Simulation summary

When manganese(III) oxyhydroxide [Pc, no. 7] is calculated with r2SCAN+U, the total magnetic moment per atom is 1.0 μ_B/atom.
We ran r2SCAN+rVV10 on CrOF2 [Cc] and found that its volumetric mass density is 4.17 g/cm^3, its energy relative to competing phases is 71 meV per atom and its atomization energy per atom is 4.68 eV/atom.
When CdCrF6 [R-3, no. 148] is calculated with r2SCAN+U, the total magnetic moment per atom is 0.2 μ_B/atom.
We ran r2SCAN on LiTi2V2O6 [C2] and found that its heat of formation is -2.8 eV/atom.
When L12 CoPt3 is calculated with r2SCAN, the largest atom-resolved magnetic moment is 2.30 Bohr magnetons, the magnetisation μ0M is 0.62 T and the Fermi-level spin polarization magnitude is 8 %. As measured, it has an ordered moment of 1.64 μB (L1_2 ordered, for Co, bulk, chemically ordered, polarized neutron scattering) and a saturation magnetisation of 0.377 T.
We ran HSE06 on BaAg2SiO4 [I-42m, no. 121] and found that its heat of formation is -1.9 eV/atom.
When LiLuO2 [C2/c, no. 15] is calculated with HSE06, the calculated smallest direct band-gap energy Eg,dir is 6.01 eV.
We ran HSE06 on Sr2MgOsO6 [I4/m] and found that its calculated band gap Eg is 1.0 eV.